First-principles data

| compound | space group | functional | density [g/cm³] | energy above competing phases [meV/atom] | cohesive energy [eV/atom] |
|---|---|---|---|---|---|
| Li2Al3TaO8 | R-3m | DFT-r2SCAN | 4.92 | 82 | 6.20 |